Task: estimate the DD-r2SCAN result for Cd-site In (InCd) in cadmium telluride (lowest formation energy configuration for each q) (remark: not checked against measurements).
Answer: V_rel (q = +1, E_F = VBM) 6.4 Å3, Ω_rel for q = +1 with E_F at the conduction-band minimum 19.8 Å3, slope of defect formation energy vs. (001) biaxial tensile strain, charge state +1, Fermi level at VBM -11 meV/% and formation energy change per unit tensile strain under [110] uniaxial stress, q = +1, E_F at the valence band maximum -6 meV/%

Q: What does DD-PBE0 on HSE06 geometries give for O-site Cl next to Zr-site Y (ClO–YZr) in monoclinic zirconium dioxide (charge +1, spin 1/2, on the O site with 3 Zr at a mean 2.09 Å, about C1 symmetry, nucleus: Zr with 7 O at 2.04 to 2.28 Å, 2.21 Å from the atom with the most spin) (remark: this charge is never the stable one; the isotropic part lacks core polarization)?
A: The ⁹¹Zr anisotropic hyperfine coupling constant b (A∥ = a + 2b) is 0.46 MHz.

Task: estimate the HSE06-D3(BJ)//r2SCAN+rVV10 result for the reaction O-H* + SiMeCl3 → O-SiMeCl2* + HCl (first ligand exchange) on hydroxylated HfO₂(1̄11) of the monoclinic phase, with 2.3 terminal and 2.3 bridging OH groups per nm² (periodic cell with a 1.31 nm² cross section) (remark: r2SCAN+rVV10 missed its lab check on barriers; a lower path may exist).
Answer: activation barrier from the start of the path 0.62 eV, saddle-point energy relative to the reactant asymptote -0.34 eV, reverse barrier from an intermediate 1.53 eV and effective barrier with desorption included (largest climb from any state to a later one along the reaction path) 0.79 eV

Q: What does HSE give for an As vacancy with added F near the Al₂O₃/As-terminated GaAs(001) interface (0.7 Å deep in GaAs, interface 1, top As-terminated GaAs(001)/Al₂O₃ interface) (remark: one site in one model; shallow levels aren't counted; its depth differs with its charge)?
A: The lowest-energy charge state over the entire GaAs bandgap is 0.00 e.

Q: What does r2SCAN+rVV10 give for the band of the bend of OH bonded to Hf and Si (mixed with the Si-O stretch of OH bonded to Si; bend of OH bonded to Si; the higher in wavenumber of 2 such; 2 modes per cell) at the reacting site before the step Hf-O-H* + InMe3 → Hf-O-InMe2* + CH4 (earlier: HfCl4 binds at O-H and loses Cl as HCl, then H2O replaces the grafted group's Cl with OH, releasing HCl (three times)) on α-cristobalite SiO2(101) with 4.9 single silanols per nm² (1.6 nm² cell) (remark: not checked against measurements)?
A: The infrared intensity I_⊥ (per cell, field perpendicular to the surface plane) is 17 km/mol.

Task: estimate the optB86b-vdW on r2SCAN geometries result for Y dissolved in trigonal Ni₂Al₃ (#164) (Δμ_i ≤ 0 and vacancy E_f ≥ 0 as the only bounds on the rich limits, no limits from other compounds) (remark: the same calculation in r2SCAN missed its lab check; this route is in doubt).
Answer: equilibrium activation energy for diffusion by the Ni vacancy mechanism, relative to its most stable site (Ni-rich limit) 6.23 eV, activation energy for Al-vacancy-mediated diffusion at equilibrium under Ni-rich conditions, referenced to the most stable site 2.31 eV, activation energy for Ni-vacancy-mediated diffusion at equilibrium under Al-rich conditions, referenced to the most stable site 2.11 eV and equilibrium activation energy for diffusion by the Al vacancy mechanism, relative to its most stable site (Al-rich limit) 3.34 eV

Task: estimate the LDA on r2SCAN+rVV10 geometries result for a Pca2_1 Hf₀.₅Zr₀.₅O₂ (101) slab in vacuum (8 cation layers) (polar along c, Hf and Zr ordered in alternate layers, after adsorption of 3 HCl on each face of the 37 Å² cell) (remark: not checked against measurements; includes the effect of the field from its faces' net charge; the bare film is only metastable; it may have no barrier to the lower form; only metastable).
Answer: ΔE_ads per HCl vs. the bare slab (exothermic if negative) -1.743 eV

Task: estimate the LC-ωPBE-D3(BJ)/SMD//B3LYP-D4 result for the aqueous cleavage of the Si-N bond of SiF3-NHCH3 (a cluster model of SiCN) by HF2⁻ (3 further explicit waters, etchant at 1 mol/L, associative path) (remark: this method missed its lab check; the change with temperature is unreliable; ωB97M-V's Si-N barriers are far below those from measured etch rates).
Answer: lg(k/s⁻¹) per bond from Eyring theory at 80 °C and c(etchant) = 1 mol/L 3.3

Task: estimate the r²SCAN result for a (111) slab of tetragonal titanium dioxide (#136) (rutile structure, 15.3-Å-thick slab, (1×1) relaxation cell, corrugated cleavage with 0.24 Å interlock, both faces O-terminated, on one face the O atom 2.11 Å beneath the topmost atom) (remark: may depend on the slab's thickness; the clean faces are a reconstruction, which may need heat to form).
Answer: outward displacement from the ideal bulk position 0.01 Å, lateral atomic relaxation from the bulk-truncated position 0.18 Å, net Bader charge -1.18 e and nearest O–Ti separation 1.873 Å

Q: What does HISS give for Si-site vanadium next to H at an interstitial site in 4H-silicon carbide (Si_h site, net magnetic moment 2 μB at q = 0 and 1 μB at q = -1, not the lowest-energy form but a metastable one at q = 0) (remark: a lower electronic state was found; such values missed their lab check)?
A: The E(q = 0, R_eq of q = -1) − E(q = 0, R_eq of q = 0) is 2.16 eV and the E(q = -1, R_eq of q = 0) − E(q = -1, R_eq of q = -1) is 1.34 eV.

Q: What does PBEsol ΔSCF on r2SCAN geometries give for La-site Al next to an O interstitial (Al_La–Oᵢ) in A-lanthana (charge -2, atom: O with 6 La at 2.44 to 2.76 Å and 8 O at 2.62 to 3.12 Å, part of the defect) (remark: such values missed their lab check)?
A: The O 1s XPS chemical shift vs. the mean of all oxygen sites in the defect-free crystal is -0.96 eV.

Task: estimate the r2SCAN+rVV10//rev-vdW-DF2 result for the reaction Ru(chd)(CO)3* → Ru(CO)3* + chd* on Ru(10-15) precovered with 5.9 O per nm² (1.69 nm² cell, chd: 1,3-cyclohexadiene) (remark: the same calculation in rev-vdW-DF2 missed its lab check on clean surfaces' barriers; the barrier may be far too high, as the path may not begin at the reactant's lowest pose; the layer rearranges into a higher form than its reference, and a lower one may exist; the search may have missed a lower arrangement of the layer; DFT didn't follow the whole path).
Answer: apparent activation barrier, referenced to the gas-phase reactant -1.34 eV